Computed values

6R-CaSi2, (11-20) surface plane, d_slab = 7.7 Å / PBEsol / surface energy: 1.00 J/m²
ordered Ge0.5Si2.5N4 in I-4, neutral interstitial H atom (H_i), 56-atom supercell / r2SCAN (remark: doubtful: a missing or small moment may come from starting with too little spin, or none) / largest shift of a host atom: 0.271 Å
InAl2N3 in Cmc21, Cd at the In position (Cd_In), 1/6 substitution / PBE / net spin moment of the cell: 0.999 μB / largest spin moment on one atom: 0.240 μB
Ga5AlN6 in P3m1, As at the N position (As_N) (site 6 of 6), 1/18 substitution / PBE0@PBE / calculated widest gap near the Fermi level: 2.901 eV / calculated gap between filled and empty levels: 2.901 eV